When iron diffusing by the vacancy mechanism in C1 Ta1 [Fm3̄m, cubic] (substitutional on the C site, paired with V_C) is calculated with r2SCAN (remark: this method missed its lab check), the activation energy for diffusion with a frozen-in vacancy concentration is 2.29 eV.